Task: estimate the r²SCAN result for an O atom (bonded to 1 In, 1 Ga and 1 Zn; 2.03 Å from the defect) at interstitial H (charge +1; as a hydroxyl; nearest metals Zn at 2.4 Å, Zn at 2.5 Å, In at 2.7 Å, Ga at 2.7 Å and Zn at 2.8 Å) in a-InGaZnO<sub>4</sub> cooled at a rate of 3 × 10¹² K/s (remark: not checked against measurements; a learned potential made the glass; includes a lasting rearrangement of the glass; without the cell's charged background, about 0.2 eV higher per unit of positive charge; with the core hole its sign may differ).
Answer: initial-state O 1s binding-energy shift (relative to its element's mean in the defect-free film) 0.10 eV and initial-state O 1s binding-energy shift (relative to the same atom without the defect) 0.04 eV